TaCu2KSe4 (space group Ama2) by r2SCAN+rVV10 => net magnetization 0.00 μB per atom
Zn3Cu (space group P63/mmc) by DFT (r2SCAN) => net magnetization 0.00 μB per atom
Cs2LiLuI6 (space group Fm-3m) by r2SCAN+rVV10 => net magnetization 0.00 μB per atom
RhBe3 (space group P63/mmc) by DFT (r2SCAN) => net magnetization 0.00 μB per atom
InNaSe2 (space group R-3m) by DFT (r2SCAN) => net magnetization 0.00 μB per atom
A15 Cr3Ge by DFT (r2SCAN) => net magnetization 0.00 μB per atom
sodium metathioantimonite (NaSbS2) (space group R-3m) by r2SCAN+rVV10 => net magnetization 0.00 μB per atom
PdHf2H2 (space group I4/mmm) by DFT (r2SCAN) => net magnetization 0.00 μB per atom